With r2SCAN shifted to the HSE06 gap, we obtain for ordered Ge<sub>0.125</sub>Si<sub>0.875</sub> (P-43m) a static index of refraction (electronic only) of 3.36, a high-frequency relative permittivity of 11.3, a n at 589 nm of 3.79, a direct optical absorption onset E<sub>onset</sub> at 1 μm⁻¹ of 2.89 eV, a calculated absorption onset relative to the band gap of 1.92 eV and a direct optical absorption onset E<sub>onset</sub> at 10 μm⁻¹ of 3.17 eV.

With r2SCAN+rVV10 shifted to the HSE06 gap, we obtain for C<sub>12</sub>H<sub>13</sub>F<sub>3</sub>N<sub>2</sub>O<sub>4</sub> (P2<sub>1</sub>) a static index of refraction (electronic only) of 1.64, a high-frequency relative permittivity of 2.70, a n at 589 nm of 1.67, a long-wavelength birefringence of 0.160, a birefringence at 589 nm of 0.177 and an Abbe value of 36.

Calculations on RaBi<sub>2</sub>F<sub>8</sub> (C2/m) with r2SCAN shifted to the HSE06 gap yield a static index of refraction (electronic only) of 1.74, a high-frequency relative permittivity of 3.04, a n at 589 nm of 1.77, a long-wavelength birefringence of 0.016, a birefringence at 589 nm of 0.016 and an Abbe value of 44.

With r2SCAN+rVV10 shifted to the HSE06 gap, we obtain for Sr<sub>2</sub>ZnBiAs (P2<sub>1</sub>/m) a static index of refraction (electronic only) of 3.32, a high-frequency relative permittivity of 11.0, a n at 589 nm of 3.99, a long-wavelength birefringence of 0.827, a birefringence at 589 nm of 0.403 and a direct optical absorption onset E<sub>onset</sub> at 1 μm⁻¹ of 0.77 eV.

With r2SCAN+U shifted to the HSE06 gap, we obtain for V2O3F (Imma) a static index of refraction (electronic only) of 2.52, a high-frequency relative permittivity of 6.33, a n at 589 nm of 3.21, a long-wavelength birefringence of 0.324, a birefringence at 589 nm of 0.399 and a direct optical absorption onset E<sub>onset</sub> at 1 μm⁻¹ of 1.92 eV.

With r2SCAN+rVV10 shifted to the HSE06 gap, we obtain for C<sub>7</sub>H<sub>5</sub>O<sub>2</sub>I (P2<sub>1</sub>) a static index of refraction (electronic only) of 2.04, a high-frequency relative permittivity of 4.15, a n at 589 nm of 2.20, a long-wavelength birefringence of 0.549, a birefringence at 589 nm of 0.685 and an Abbe value of 6.3.

Calculations on CeNi(BO<sub>3</sub>)<sub>2</sub> (R-3) with r2SCAN+U shifted to the HSE06 gap yield a static index of refraction (electronic only) of 2.02, a high-frequency relative permittivity of 4.09, a n at 589 nm of 2.12, a long-wavelength birefringence of 0.075, a birefringence at 589 nm of 0.083 and an Abbe value of 11.

Calculations on Dy<sub>3</sub>BeCrS<sub>7</sub> (P6<sub>3</sub>) with r2SCAN shifted to the HSE06 gap yield a static index of refraction (electronic only) of 2.63, a high-frequency relative permittivity of 6.94, a n at 589 nm of 2.95, a long-wavelength birefringence of 0.060, a birefringence at 589 nm of 0.183 and a direct optical absorption onset E<sub>onset</sub> at 1 μm⁻¹ of 2.14 eV.